First-principles data

| formula | system | method | remark | result |
|---|---|---|---|---|
| CdTiO3 with the perovskite structure | stress-free, space group Pna21, pseudocubic axes a ≤ b ≤ c | GGA-PBEsol | not checked against measurements | mean bond angle at the anions that join octahedra 148.5 degrees; largest deviation of a cell angle from 90° 1.4 degrees |
| perovskite SrZrO3 with 4 Ca for Sr in 8 formula units | one quasi-random cell, stress-free, space group Pm, pseudocubic axes a ≤ b ≤ c | DFT-LDA | not checked against measurements; the perovskite cell's tilts and polarity may come from its cation order | mean bond angle at the anions that join octahedra 148.8 degrees; largest deviation of a cell angle from 90° 1.3 degrees |
| LaInO3 with the perovskite structure | Pnma, cell relaxed at zero pressure, pseudocubic frame with a ≤ b ≤ c | GGA-PBEsol | not checked against measurements | mean bond angle at the anions that join octahedra 142.8 degrees; largest deviation of a cell angle from 90° 2.4 degrees |
| Ruddlesden-Popper Ca4Zr3O10 | stress-free, space group P21/c, the ideal Ruddlesden-Popper cell's axes a ≤ b | r²SCAN+rVV10 | not checked against measurements; the Ruddlesden-Popper cell can't hold tilts that may lower it | mean bond angle at the anions that join octahedra 145.5 degrees; largest deviation of a cell angle from 90° 1.8 degrees |
| KNbO3 with the perovskite structure | relaxed to zero stress, R3m symmetry, referred to the pseudocubic cell with a ≤ b ≤ c | DFT-LDA | not checked against measurements; one mode may be slightly unstable | mean bond angle at the anions that join octahedra 173.4 degrees; largest deviation of a cell angle from 90° 0.1 degrees |
| RP-type layered perovskite Ca4Sn3O10 | stress-free P21/c crystal, undistorted RP cell directions, a no longer than b | r²SCAN+rVV10 | not checked against measurements; the Ruddlesden-Popper cell can't hold tilts that may lower it | mean bond angle at the anions that join octahedra 146.6 degrees; largest deviation of a cell angle from 90° 1.7 degrees |
| Ruddlesden-Popper Ba2ZrO4 | stress-free, space group P42/ncm, the ideal Ruddlesden-Popper cell's axes a ≤ b | GGA-PBEsol | not checked against measurements; functionals give different space groups | mean bond angle at the anions that join octahedra 177.5 degrees |